Calculated properties

## AgCd<sub>2</sub>CCl [Imma], ordered Ima2 structure
optB88-vdW results
remark: doubtful: it includes the strain energy of another functional's geometry
formation energy from the elements: 0.21 eV/atom

## Al<sub>3</sub>Ta<sub>3</sub>N<sub>8</sub> [Pm], -0.75% isotropic strain within the (001) plane
MACE-MPA-0 (machine-learned potential) results
strain energy per atom: 0.922 meV/atom
mean in-plane stress (negative in compression): -1.520 GPa

## InGa<sub>2</sub>Al<sub>2</sub>N<sub>5</sub> [R3m], under uniaxial strain of +1.5% in the [1-100] direction
PBEsol results
hole conductivity effective mass (directional harmonic mean): 0.608 m0
strain energy per atom: 1.998 meV/atom
uniaxial normal stress (compression negative): 3.742 GPa

## Ga<sub>2</sub>AlN<sub>3</sub> [Imm2]
PBEsol+D3 results
hole conductivity effective mass (directional harmonic mean): 0.467 m0

## CaZrMn<sub>2</sub>Co<sub>2</sub> [Imm2], +2% isotropic strain within the (001) plane
PBEsol results
total magnetic moment per atom: 0.87 μB per atom

## ZrO2 [P42/nmc]
GW (G₀W₀@PBE) results
computed E<sub>gap</sub>: 5.49 eV
experiment: band gap = 5.8 eV (tetragonal)

## LiBiV<sub>4</sub>O<sub>12</sub> [P-1], under 7.5 GPa pressure
LAK results
computed E<sub>g</sub> (direct): 1.661 eV

## Sc<sub>2</sub>Ru<sub>3</sub>Fe<sub>3</sub>C<sub>2</sub> [P-4m2]
PBE results
ρ: 7.763 g/cm³
average distance from each atom to its closest neighbor: 2.128 Å
unit-cell edge length a: 3.977 Å
lattice parameter c: 7.908 Å
⟨d⟩ from the Fe site to its 2 NNs: 1.960 Å

## GeSiO<sub>4</sub> [P321]
PBE results
average electron effective mass: 0.57 m0

## SrCa<sub>3</sub>Mn<sub>4</sub>O<sub>12</sub> [Pm]
PBE+U results
total magnetic moment per atom: 0.60 μB per atom

## TiW2HfSi4 [Pmm2], +2.4% biaxial strain in the (001) plane
r²SCAN+rVV10 results
density of electronic states g(E) within roughly 0.2 eV on either side of the Fermi level: 0.386 states/eV per atom

## Sc<sub>2</sub>TaNbO<sub>8</sub> [C2]
PBE results
hole conductivity effective mass (directional harmonic mean): 2.333 m0

## Hf<sub>2</sub>TiMoSi<sub>4</sub> [Pmmm], under 9 GPa pressure
PBE results
V/N: 15.1 Å³ per atom

## hcp magnesium metal
PBE results
remark: without LO-TO splitting
highest Γ-point phonon frequency: 250 cm^-1
experiment: highest zone-centre phonon = 7.23 THz (hcp, 290 K, Γ3+ mode, from force-constant fit to measured phonon data)

## Hf3TiO8 [Pmm2]
PBE results
remark: doubtful
average electron effective mass: 3.34 m0

## Mg<sub>2</sub>Zn<sub>3</sub>O<sub>5</sub> [Cm], +2.4% (001) biaxial strain, out-of-plane dimension fixed
PBEsol results
average electron effective mass: 0.22 m0

## TiMo<sub>2</sub>SnS<sub>8</sub> [C2/m], under uniaxial strain of +2.25% in the [100] direction
PBE results
density of electronic states g(E) within roughly 0.4 eV on either side of the Fermi level: 0.479 states/eV per atom

## YScAlN<sub>3</sub> [Imm2], +3.6% (001) biaxial strain, out-of-plane dimension fixed
PBEsol results
computed E<sub>g</sub> (direct): 1.314 eV

## HfWO<sub>5</sub> [Pmn2<sub>1</sub>], -1% isotropic strain within the (010) plane
PBEsol results
strain energy per atom: 4.060 meV/atom
mean in-plane stress (negative in compression): -4.372 GPa

## Pb<sub>3</sub>HfTi<sub>2</sub>O<sub>9</sub> [Cmmm]
r²SCAN results
formation energy from the elements: -2.59 eV/atom

## HfW<sub>2</sub>TiO<sub>8</sub> [Cmm2], +0.75% isotropic strain within the (001) plane
revPBE results
V/N: 11.9 Å³ per atom

## TaWS<sub>2</sub>Se<sub>2</sub> [P3m1]
LDA results
remark: doubtful
density of electronic states g(E) within roughly 0.4 eV on either side of the Fermi level: 0.343 states/eV per atom

## Li<sub>3</sub>As (trilithium arsenide) [I4/mmm], cell parameters taken from Li<sub>3</sub>Sb
PBEsol results
lowest zone-center optical phonon frequency (negative if imaginary): 107.3 cm^-1

## SnCdO<sub>2</sub> [P4mm]
LDA results
computed E<sub>gap</sub>: 0.46 eV